At the HSE06 + SOC level, hole-type charge carriers in KC3O5N4H in P-1 (remark: The holes are so heavy that they may hop rather than move in bands, which the calculation assumes) shows a Seebeck coefficient S at T = 900 K and doping concentration 1e+18 cm⁻³ of 828 uV/K, a Seebeck coefficient S at T = 900 K and doping concentration 1e+19 cm⁻³ of 630 uV/K, a Seebeck coefficient S at T = 900 K and doping concentration 1e+20 cm⁻³ of 431 uV/K and a Seebeck coefficient S at T = 900 K and doping concentration 1e+21 cm⁻³ of 229 uV/K.
According to r2SCAN+rVV10, SnBi2Te4 in R-3m has a u_rms of Bi along c at 298 K of 0.133 angstrom, a √⟨u_⊥c²⟩ of Bi at 298 K of 0.114 angstrom, a u_rms of Sn along c at 298 K of 0.131 angstrom, a √⟨u_⊥c²⟩ of Sn at 298 K of 0.116 angstrom, a u_rms of Te along c at 298 K of 0.114 angstrom and a √⟨u_⊥c²⟩ of Te at 298 K of 0.102 angstrom.
According to r2SCAN, Mn2LaSiN in Cmcm has an average volume per atom of 16 Å3/atom.
At the r2SCAN level, MgSi23 in Pm-3n (remark: may be too low, without LO-TO splitting) shows a high-frequency edge of the phonon DOS of 480 cm-1.